DFT results

Q: What does optPBE-vdW give for the (110) facet of tetragonal Zn<sub>4</sub>Au<sub>5</sub>Ge (space group P4/mmm) (6.8 Å film)?
A: The DOS near E<sub>F</sub> (about ±0.2 eV) is 0.383 states/eV per atom.

Task: estimate the LDA result for orthorhombic Pd<sub>2</sub>PtHf (space group Cmcm).
Answer: DOS near E<sub>F</sub> (about ±0.2 eV) 0.264 states/eV per atom

Q: What does HSE06 give for the (11-20) facet of hexagonal AlCuNiZr (space group P-6m2) (6.2 Å film)?
A: The DOS near E<sub>F</sub> (about ±0.2 eV) is 0.600 states/eV per atom.

Task: estimate the r2SCAN result for the (101) surface of TiRu5Si4 (space group P4/mmm) (5.8 Å film).
Answer: DOS near E<sub>F</sub> (about ±0.2 eV) 0.595 states/eV per atom

Task: estimate the r2SCAN result for the (010) facet of orthorhombic MoNb<sub>11</sub> (space group Cmmm) (20.8 Å film).
Answer: DOS near E<sub>F</sub> (about ±0.2 eV) 1.304 states/eV per atom

Task: estimate the r2SCAN result for the (0001) facet of hexagonal In<sub>3</sub>Ti<sub>3</sub>Sc (space group P6<sub>3</sub>/m) (11.7 Å film).
Answer: DOS near E<sub>F</sub> (about ±0.2 eV) 1.017 states/eV per atom

Q: What does r2SCAN give for the (11-20) facet of trigonal Zn<sub>2</sub>Au<sub>2</sub>YMg (space group P-3m1) (6.7 Å film)?
A: The DOS near E<sub>F</sub> (about ±0.2 eV) is 0.616 states/eV per atom.

Task: estimate the PBEsol result for a (111) slab of Ni<sub>6</sub>Y<sub>2</sub>B (about 9 Å thick (on the ordered crystal's own axes), with La for the outermost Y).
Answer: DOS near E<sub>F</sub> (about ±0.2 eV) 0.574 states/eV per atom

Q: What does HSE12s give for the (100) facet of tetragonal AlCu<sub>3</sub>Ni<sub>4</sub> (space group I4/mmm) (3.6 Å film)?
A: The DOS near E<sub>F</sub> (about ±0.2 eV) is 0.330 states/eV per atom.

Q: What does r2SCAN+rVV10 give for the (110) facet of tetragonal RuMnNbTi (space group P4mm) (19.3 Å film)?
A: The DOS near E<sub>F</sub> (about ±0.2 eV) is 0.445 states/eV per atom.

Q: What does PBEsol give for the (10-10) facet of hexagonal Ag<sub>6</sub>Y<sub>2</sub>Ca (space group P6/mmm) (14.0 Å film)?
A: The DOS near E<sub>F</sub> (about ±0.2 eV) is 0.733 states/eV per atom.

Q: What does PBEsol give for tetragonal PdTa<sub>5</sub> (space group P4/mmm)?
A: The DOS near E<sub>F</sub> (about ±0.2 eV) is 0.965 states/eV per atom, the VRH shear modulus G is 60.11 GPa, the polycrystalline Young's modulus (Hill) is 164.9 GPa, the single-crystal elastic constant C11 is 276.6 GPa, the single-crystal elastic constant C12 is 206.3 GPa and the single-crystal elastic constant C13 is 170.5 GPa.

Task: estimate the HSE12 result for the (10-10) surface of PtAgBi2 (space group P-3m1) (7.7 Å film).
Answer: DOS near E<sub>F</sub> (about ±0.2 eV) 0.275 states/eV per atom

Q: What does r2SCAN+SOC give for the (100) facet of tetragonal Pt<sub>2</sub>Ti<sub>2</sub>Mg (space group P4/mbm) (7.5 Å film)?
A: The DOS near E<sub>F</sub> (about ±0.2 eV) is 1.000 states/eV per atom.

Task: estimate the PBEsol result for the (110) facet of L21 SnPd<sub>2</sub>Tb (9.5 Å film) (remark: doubtful).
Answer: DOS near E<sub>F</sub> (about ±0.2 eV) 2.407 states/eV per atom

Q: What does r2SCAN give for the (11-20) facet of trigonal Hf<sub>2</sub>S (space group P-3m1) (8.5 Å film)?
A: The DOS near E<sub>F</sub> (about ±0.2 eV) is 0.507 states/eV per atom.

Task: estimate the r2SCAN result for the (100) facet of orthorhombic In<sub>3</sub>Hf<sub>2</sub>Mg (space group Cmmm) (8.3 Å film).
Answer: DOS near E<sub>F</sub> (about ±0.2 eV) 0.568 states/eV per atom

Q: What does r2SCAN give for the (110) facet of tetragonal Pt<sub>8</sub>Co (space group I4/mmm) (5.8 Å film)?
A: The DOS near E<sub>F</sub> (about ±0.2 eV) is 1.217 states/eV per atom, the electron spin polarization in an energy window around E<sub>F</sub> is -1.63 % and the largest local magnetic moment (spin contribution) is 2.331 μB.

Task: estimate the EV93 result for a (100) slab of In<sub>2</sub>Pd<sub>4</sub>Ca (about 8 Å thick (on the ordered crystal's own axes), with Pb for the outermost In) (remark: doubtful).
Answer: DOS near E<sub>F</sub> (about ±0.2 eV) 0.596 states/eV per atom

Q: What does WC give for the (11-20) surface of Sc4Ru2PdGa (space group R-3m) (9.1 Å film)?
A: The DOS near E<sub>F</sub> (about ±0.2 eV) is 0.687 states/eV per atom.

Q: What does PBEsol give for a (001) slab of Pd<sub>5</sub>V<sub>4</sub> (about 7 Å thick, with Ag for the outermost Pd)?
A: The DOS near E<sub>F</sub> (about ±0.2 eV) is 0.948 states/eV per atom.

Task: estimate the r2SCAN+SOC result for monoclinic CuIr (space group C2/m).
Answer: DOS near E<sub>F</sub> (about ±0.2 eV) 0.980 states/eV per atom

Q: What does LDA give for hexagonal Sn<sub>3</sub>Pd<sub>2</sub> (space group P6<sub>3</sub>/mmc)?
A: The DOS near E<sub>F</sub> (about ±0.2 eV) is 0.318 states/eV per atom.

Q: What does rev-vdW-DF2 give for the (001) facet of monoclinic Ca<sub>2</sub>Sr<sub>5</sub> (space group C2/m) (9.1 Å film)?
A: The DOS near E<sub>F</sub> (about ±0.2 eV) is 1.157 states/eV per atom.

Task: estimate the PBEsol result for orthorhombic Sn<sub>4</sub>Rh (space group Ccce).
Answer: DOS near E<sub>F</sub> (about ±0.2 eV) 0.394 states/eV per atom, VRH shear modulus G 32.64 GPa, polycrystalline Young's modulus (Hill) 85.87 GPa, polycrystalline Poisson's ratio ν (Hill average) 0.315, aggregate compressional wave velocity V<sub>P</sub> 3.786 km s⁻¹ and v<sub>t</sub> (polycrystal) 1.966 km s⁻¹

Q: What does HISS give for the (110) facet of tetragonal ZnScY<sub>2</sub> (space group P4mm) (4.8 Å film)?
A: The DOS near E<sub>F</sub> (about ±0.2 eV) is 0.713 states/eV per atom.

Task: estimate the r2SCAN result for hexagonal In<sub>3</sub>CoSc<sub>3</sub>Ge<sub>2</sub> (space group P-62m).
Answer: DOS near E<sub>F</sub> (about ±0.2 eV) 0.344 states/eV per atom

Task: estimate the PBEsol result for the (110) facet of tetragonal AlRh<sub>2</sub>Sc<sub>3</sub> (space group P4/mmm) (6.8 Å film) (remark: doubtful).
Answer: DOS near E<sub>F</sub> (about ±0.2 eV) 0.740 states/eV per atom

Task: estimate the r2SCAN result for a (100) slab of Mo<sub>6</sub>WTa<sub>2</sub> (about 12 Å thick (on the ordered crystal's own axes), with Nb for the outermost Mo).
Answer: DOS near E<sub>F</sub> (about ±0.2 eV) 0.575 states/eV per atom

Task: estimate the r2SCAN result for tetragonal CaBa<sub>8</sub> (space group I4/mmm).
Answer: DOS near E<sub>F</sub> (about ±0.2 eV) 1.483 states/eV per atom

Q: What does SOGGA give for Sr3InAlSi2 (space group Imm2)?
A: The DOS near E<sub>F</sub> (about ±0.2 eV) is 0.310 states/eV per atom.

Q: What does r2SCAN+rVV10 give for the (11-20) facet of rhombohedral AuNi<sub>2</sub>PtSc<sub>4</sub> (space group R-3m) (9.1 Å film)?
A: The DOS near E<sub>F</sub> (about ±0.2 eV) is 0.687 states/eV per atom.